Simulation summary

1. CaBiO3 (R3): QSGW with the vertex quasiparticle band gap from QSGW including vertex corrections 3.56 eV, minimum direct band gap from QSGW with vertex corrections 3.83 eV
2. Ba2HfO6Ti (Fm-3m, No. 225): r2SCAN+rVV10 magnetic moment 0.00 μ_B/atom
3. Ge8Se7Te (P-1, No. 2): HSE06 calculated band gap in the presence of spin-orbit coupling 1.27 eV
4. Bi3In5 (101) (I4/mcm, No. 140): r2SCAN+rVV10 (remark: perhaps lowered by a distortion) surface energy σ 0.47 J/m²
5. stannite Cu2SiTe4Zn: DD-RSH-CAM with spin-orbit coupling calculated E_g 0.97 eV [observed: band gap 1.47 eV (stannite, 300 K, direct)]
6. As3Sc4Se (Cmmm, No. 65): PBEsol magnetic moment 0.00 μ_B/atom
7. Ca3O12Sn4Sr (Pm, No. 6): r2SCAN formation energy from the elements -2.49 eV/atom
8. AgInSnSe4 (I-4), (100) surface: HSE06, as a correction to r2SCAN+rVV10 (remark: about 0.5 eV less on a face of like energy) ionization energy I from DFT-HSE06 6.91 eV, HSE06 electron affinity 5.32 eV
9. ClCu8F31Sr8 (Cm, No. 8): r2SCAN+U formation energy from the elements -3.03 eV/atom
10. Br4GaNa (Pnma, No. 62): r2SCAN+rVV10 volume 30.9 Å3/atom
11. ZnAlSbTe (R3m): r2SCAN+rVV10 volume 28.7 Å3/atom
12. Y4ScSi2B8 (P4/mbm), (103) surface: r2SCAN E_vac − E_F 3.49 eV